According to vdW-DF2, 3R-InSe (at 4.5 GPa) has a lowest zone-centre optic mode frequency (negative when imaginary) of 38.83 1/cm.
At the EAM (force field) level, MgAg2 (Cmcm, no. 63) (at 8 GPa) shows a lowest zone-centre optic mode frequency (negative when imaginary) of 82.23 1/cm.
According to r2SCAN, K2TaSbO6 (P4/mmm, no. 123) has a lowest zone-centre optic mode frequency (negative when imaginary) of 65.64 1/cm.
At the PET-OMat-S (machine-learned potential) level, WTiV2O8 (C2/m) shows a lowest zone-centre optic mode frequency (negative when imaginary) of 38.75 1/cm.
According to LDA, ordered Mg0.5Cd0.5Te (P3m1, no. 156) has a lowest zone-centre optic mode frequency (negative when imaginary) of 32.14 1/cm.
According to LDA, wurtzite CdSe has a lowest zone-centre optic mode frequency (negative when imaginary) of 29.82 1/cm.
At the PET-OMAD-S (machine-learned potential) level, ordered CuGaS0.5Se1.5 (C2, no. 5) shows a lowest zone-centre optic mode frequency (negative when imaginary) of 60.20 1/cm.
At the PBEsol level, Li3Bi (P63/mmc) (+1.6% uniaxial strain along [11-20]) shows a lowest zone-centre optic mode frequency (negative when imaginary) of 37.07 1/cm.
At the PBE level, KCaBr2I (Pmma) shows a lowest zone-centre optic mode frequency (negative when imaginary) of -43.27 1/cm.
According to PBE, cubic Mg2Si has a lowest zone-centre optic mode frequency (negative when imaginary) of 256.3 1/cm.
According to PBE, cuprite (Cu2O) (+2.25% shear deformation between [001] and [110]) has a lowest zone-centre optic mode frequency (negative when imaginary) of 68.94 1/cm.
At the GFN1-xTB (tight binding) level, zincblende InP (-2% uniaxial strain parallel to [111]) shows a lowest zone-centre optic mode frequency (negative when imaginary) of 336.0 1/cm.
According to PET-MAD-S 1.6 (machine-learned potential), TeMoSe6 (P4/mmm, no. 123) has a lowest zone-centre optic mode frequency (negative when imaginary) of -155.0 1/cm.
According to PET-OMat-S (machine-learned potential), OsPt2 (Immm, no. 71) has a lowest zone-centre optic mode frequency (negative when imaginary) of 99.95 1/cm.
At the SevenNet-l3i5 (machine-learned potential) level, Pd2NiSi6 (Immm) shows a lowest zone-centre optic mode frequency (negative when imaginary) of 65.45 1/cm.
At the SevenNet-0 (machine-learned potential) level, MoWO5 (Amm2, no. 38) shows a lowest zone-centre optic mode frequency (negative when imaginary) of 65.84 1/cm.
According to PET-OMat-S (machine-learned potential), Ti2TaAlRu4 (P4/mmm, no. 123) has a lowest zone-centre optic mode frequency (negative when imaginary) of 130.2 1/cm.
At the RPBE level, ZnGeN2 (R3m) shows a lowest zone-centre optic mode frequency (negative when imaginary) of 118.7 1/cm.
According to PBEsol, delafossite CuInO2 (R-3m) (-0.5% biaxial strain in the (10-10) plane) has a lowest zone-centre optic mode frequency (negative when imaginary) of 122.6 1/cm.
At the MACE-MPA-0 (machine-learned potential) level, HfTi2C3 (P-3m1, no. 164) shows a lowest zone-centre optic mode frequency (negative when imaginary) of 153.8 1/cm.
At the SevenNet-0 (machine-learned potential) level, Co4Cu (Cm, no. 8) shows a lowest zone-centre optic mode frequency (negative when imaginary) of 68.19 1/cm.
At the PBEsol level, ordered Mg0.25Cd0.25Zn0.5S (P3m1, no. 156) (+1.5% uniaxial strain parallel to [0001]) shows a lowest zone-centre optic mode frequency (negative when imaginary) of 42.66 1/cm and an orientationally averaged electronic relative permittivity ε_r,∞ of 5.636.
At the SevenNet-l3i5 (machine-learned potential) level, LaLuO2S (P3m1) (+0.75% biaxial strain in the (0001) plane) shows a lowest zone-centre optic mode frequency (negative when imaginary) of 42.47 1/cm.
According to SevenNet-l3i5 (machine-learned potential), Pb4FeTaO8 (Cmmm, no. 65) has a lowest zone-centre optic mode frequency (negative when imaginary) of -125.8 1/cm.
At the r2SCAN level, MoSiC2 (P3m1) shows a lowest zone-centre optic mode frequency (negative when imaginary) of 166.1 1/cm.
At the MACE-MPA-0 (machine-learned potential) level, FePtCo6 (P4/mmm) shows a lowest zone-centre optic mode frequency (negative when imaginary) of 108.4 1/cm.
According to PET-OMat-S (machine-learned potential), Zn3SSe2 (I-4m2) has a lowest zone-centre optic mode frequency (negative when imaginary) of 65.67 1/cm.
According to GFN1-xTB (tight binding), zincblende AlP (-4.5% uniaxial strain parallel to [110]) has a lowest zone-centre optic mode frequency (negative when imaginary) of 371.8 1/cm.
At the PW91 level, a 2D slab of AsI3 shows a lowest zone-centre optic mode frequency (negative when imaginary) of 35.82 1/cm.
According to PBE, CaMg2Sb2 (P-3m1, no. 164) (-1% uniaxial strain parallel to [11-20]) has a lowest zone-centre optic mode frequency (negative when imaginary) of 75.18 1/cm, an orientationally averaged electronic relative permittivity ε_r,∞ of 10.66 and a directionally averaged long-wavelength refractive index of 3.265.
According to PBE, SnGeSe4 (I-4) (+1.5% biaxial strain in the (001) plane, other dimensions held) has a lowest zone-centre optic mode frequency (negative when imaginary) of 40.18 1/cm, an orientationally averaged electronic relative permittivity ε_r,∞ of 6.737 and a directionally averaged long-wavelength refractive index of 2.595.
According to r2SCAN, CaPd2P2 (I4/mmm, no. 139) ((001) in-plane biaxial strain of +3%) has a lowest zone-centre optic mode frequency (negative when imaginary) of 77.68 1/cm.